Computed values

Q: What does PBEsol+D3 give for Al<sub>3</sub>SbAs<sub>2</sub> (P3m1, No. 156) (biaxially strained by -4.5% in the (0001) plane, cell otherwise fixed)?
A: The energy relative to the unstrained cell is 55.88 meV/atom and the mean in-plane stress, positive in tension is -8.814 GPa.

Q: What does PBE+D3 give for B1 aluminum nitride (uniaxial [111] strain of -1%)?
A: The energy relative to the unstrained cell is 1.861 meV/atom and the uniaxial stress, positive in tension is -6.868 GPa.

Q: What does PET-OMat-S (machine-learned potential) give for Pd<sub>3</sub>Sn (Pmmn, No. 59) (+0.8% (100) biaxial strain)?
A: The energy relative to the unstrained cell is 1.429 meV/atom and the mean in-plane stress, positive in tension is 1.691 GPa.

Q: What does r2SCAN+D3(BJ) give for W2SSe2Te (Cm) (+2.4% shear strain between [001] and [010])?
A: The energy relative to the unstrained cell is 2.927 meV/atom and the shear stress is 1.840 GPa.

Task: estimate the DFT (PBE) result for Al<sub>3</sub>NP<sub>2</sub> (P3m1, No. 156) (+3% (0001) biaxial strain).
Answer: energy relative to the unstrained cell 17.87 meV/atom and mean in-plane stress, positive in tension 5.347 GPa

Task: estimate the DFT (PBEsol) result for TaNbO<sub>5</sub> (P2/m, No. 10) (-1% (100) biaxial strain).
Answer: energy relative to the unstrained cell 1.267 meV/atom and mean in-plane stress, positive in tension -0.798 GPa

Q: What does BKS (force field) give for silica (C2, No. 5) (uniaxial ε_[010] = -3%, ε<sub>⊥</sub> = 0)?
A: The energy relative to the unstrained cell is 5.393 meV/atom and the uniaxial stress, positive in tension is -3.193 GPa.

Task: estimate the DFT (PBEsol) result for NaLiTa<sub>2</sub>O<sub>6</sub> (R3, No. 146) (uniaxial [1-100] strain of -3%).
Answer: energy relative to the unstrained cell 6.898 meV/atom and uniaxial stress, positive in tension -6.243 GPa

Q: What does PET-OMat-S (machine-learned potential) give for CdMgZn<sub>2</sub>Se<sub>4</sub> (P-42m, No. 111) (biaxially strained by +2.4% in the (110) plane, cell otherwise fixed)?
A: The energy relative to the unstrained cell is 10.50 meV/atom and the mean in-plane stress, positive in tension is 2.553 GPa.

Q: What does PET-OMat-S+D3(BJ) (machine-learned potential) give for a nanosheet of SnZrF<sub>6</sub> (biaxial strain ε<sub>∥</sub> = +0.5%)?
A: The energy relative to the unstrained cell is 0.253 meV/atom and the mean in-plane stress, positive in tension is 0.306 N/m.

Task: estimate the DFT (PBE) result for CaBi<sub>2</sub>SnO<sub>6</sub> (R-3, No. 148) (+0.75% (0001) biaxial strain).
Answer: energy relative to the unstrained cell 0.875 meV/atom and mean in-plane stress, positive in tension 1.355 GPa

Q: What does MACE-MPA-0 (machine-learned potential) give for trirutile cobalt tantalate (uniaxial [100] strain of +0.75%)?
A: The energy relative to the unstrained cell is 0.261 meV/atom and the uniaxial stress, positive in tension is 0.955 GPa.

Task: estimate the r2SCAN+D3(BJ)+SOC result for WMoS<sub>4</sub> (P-3m1, No. 164) (-0.5% (0001) biaxial strain).
Answer: energy relative to the unstrained cell 0.844 meV/atom and mean in-plane stress, positive in tension -1.531 GPa

Q: What does PET-OMAD-S (machine-learned potential) give for barium triselenide (P-42<sub>1</sub>m, No. 113) (+1.5% (001) biaxial strain)?
A: The energy relative to the unstrained cell is 2.744 meV/atom and the mean in-plane stress, positive in tension is 1.059 GPa.

Task: estimate the PET-OMAD-S (machine-learned potential) result for Li2HOCl (Pnma) (-1.2% biaxial strain in the (001) plane).
Answer: energy relative to the unstrained cell 0.649 meV/atom and mean in-plane stress, positive in tension -0.597 GPa

Q: What does DFT (PBEsol) give for Cs4SnGeBr12 (R-3m) (+2.25% shear strain between [1-100] and [0001])?
A: The energy relative to the unstrained cell is 0.287 meV/atom and the shear stress is 0.117 GPa.